Calculated properties

Within LAK on r2SCAN geometries, an O atom (bonded to 1 In and 2 Ga at 1.85 to 2.08 Å) in amorphous In-Ga-Zn oxide (In:Ga:Zn = 1:3:2) (defect-free, quenched sample 2) (remark: such values missed their lab check; a learned potential made the glass) is found to have a C_Q (e²qQ/h) of ¹⁷O of 4.49 MHz.

The reaction Hf-O-H* + Hf(NMe2)4 → Hf-O-Hf(NMe2)3* + HNMe2 (next cycle's ligand exchange; following O-H* + HfCl4 → O-HfCl3* + HCl and then O-HfCl3* + H2O → O-HfCl2(OH)* + HCl and then O-HfCl2(OH)* + H2O → O-HfCl(OH)2* + HCl and then O-HfCl(OH)2* + H2O → O-Hf(OH)3* + HCl; the grafted Hf is bonded to one O and one OH of the surface) on hydroxylated α-cristobalite SiO2(101) with 4.9 single silanols per nm² (surface supercell of 1.63 nm²) was studied in transition-state theory on r2SCAN+rVV10 (remark: this method missed its lab check on barriers; a lower path may exist; other bonds change too; the products lie above the transition state), where its base-10 logarithm of the rate constant (s⁻¹) at 100 °C, with the adsorbed state as the initial state equals 11.5 and its base-10 logarithm of the rate constant (s⁻¹) at 200 °C, with the adsorbed state as the initial state equals 11.9.

Within a collision-limit estimate on CCSD(T)//PBE0-D3(BJ), the gas-phase reaction [Zr(OH)4]2 → 2 Zr(OH)4 (remark: not checked against measurements) is found to have an upper bound on log10(k∞/s⁻¹) at 200 °C of 5.7, an upper bound on log10(k∞/s⁻¹) at 300 °C of 8.5 and an upper bound on log10(k∞/s⁻¹) at 400 °C of 10.5.

Within DFT-r2SCAN, F impurity at the Σ7 (321)[-111] symmetric tilt grain boundary of face-centered cubic Ir (1 solute atom per 0.83 nm²) (remark: this method missed its lab check) is found to have a minimum segregation energy over all sites, relative to a substitutional site in bulk Ir (negative if bound) of -1.66 eV.

outward diffusion of H at the ferromagnetic Ni(111) surface (2.1 H atoms/nm², from the lowest-energy site at a depth of 2.15–4.3 Å to the lowest-energy site within 2.15 Å below the surface) was studied in BEEF-vdW on rescaled rev-vdW-DF2 geometries, where its overall electronic energy barrier (w/o ZPVE) equals 0.44 eV.

Within DFT-r2SCAN, an In atom (bonded to 6 O; 3.99 Å from the defect) at interstitial H (charge -1; as H on metal; nearest metals Zn at 1.5 Å, Ga at 2.5 Å, Ga at 2.7 Å, In at 2.9 Å and Ga at 3.0 Å) in InGaZnO4 quenched into the amorphous state at 3 K ps⁻¹ (remark: not checked against measurements; a learned potential made the glass; usually not the lowest form at this charge; includes a lasting rearrangement of the glass; without the cell's charged background, about 0.2 eV higher per unit of positive charge; with the core hole its sign may differ) is found to have an initial-state In 1s core-level binding energy shift relative to the In average in the defect-free film of 0.27 eV and an In 1s BE shift (initial state only, same atom, defective minus pristine) of 0.01 eV.

Mg on Al's site next to a vacancy of Al in wurtzite AlN (P63mc) (in its lowest form at each charge) was studied in DFT-HSE06 (remark: the spin is unsure; not checked against measurements), where its defect relaxation volume for q = 0 equals 10.9 Å3, its biaxial strain coefficient of the formation energy, (001) plane, tensile strain positive, charge state q = 0 equals -245 meV/%, its dE_f/dε for uniaxial stress ∥ [100] (ε > 0 in tension, q = 0, min. over orientations) equals -88 meV/% and its highest slope of formation energy vs. tensile strain among defect orientations, uniaxial stress along [100], charge 0 equals -87 meV/%.

Within PBE0-D3(BJ)//ωB97X-D3(BJ), gaseous IrCl(NH2) (name: amidochloroiridium) (remark: not checked against measurements) is found to have a vertical photodetachment energy of the anion of 2.34 eV.

Within HSE06-D3(BJ)//r2SCAN+rVV10, the reaction GeH4(g) + H* → GeH3* + H2(g) (exchange with a surface group; the molecule's Ge atom gives one of its own H atoms to the leaving group, and takes the surface's) at a surface Si atom that is rebonded to a step on H-covered Si(001)-2×1 with rebonded SB steps (4.73 nm² cell) (remark: not checked against measurements) is found to have an activation barrier relative to the adsorbed state of 2.08 eV, a TS energy vs. separated reactants of 1.79 eV, an activation energy of the reverse reaction starting from the adsorbed products of 2.19 eV and a maximum uphill energy along the full pathway through desorption, from any state to any later one of 2.08 eV.

Within optB88-vdW//rev-vdW-DF2, the reaction cyclo[C(CH2CH3)CH2CH2CH2CH2CH]* → cyclo[C(CH2CH3)CH2CH2CH2CHCH]* + H* on Mo(321) (remark: the same calculation in rev-vdW-DF2 missed its lab check) is found to have a forward barrier E_a,fwd, referenced to the adsorbed reactant of 0.30 eV and a TS energy vs. gas-phase reactant of -1.60 eV.

Within r2SCAN ΔSCF, Sn on Hf's site next to interstitial H in monoclinic HfO2 (P21/c) (charge -1, atom: O with 2 Hf at 2.04 to 2.08 Å and 1 Sn at 2.15 Å, 2.1 Å from the defect) (remark: such values missed their lab check) is found to have a ΔE_B(O 1s) relative to the same site in the perfect lattice of -0.41 eV, an O 1s core-level shift with respect to the site-averaged pristine bulk value of -0.66 eV, an initial-state contribution to the O 1s core-level shift relative to the same site in the perfect crystal of -0.34 eV and a ΔE_B(O 1s) due to final-state effects (vs. the same site in the pristine host) of -0.07 eV.

Ni-site Zr at the [1-10] symmetric tilt Σ3 (111) grain boundary in CsCl-type NiAl (1 solute atom per 0.57 nm²) was studied in DFT-PBEsol (remark: not checked against measurements), where its Rice-Wang ΔW_sep per solute, most favorable free-surface site on either side of the fracture (< 0 embrittling) equals -1.25 eV.